Computed values

Formula	Symmetry	Method	Remark	Energy of mixing from In2GaBSb4 and In2GaBP4 in the Pmm2 structure [meV/atom]
In₂GaBSb₃P	Pmm2	optB88-vdW	doubtful: it includes the strain energy of another functional's geometry	12.67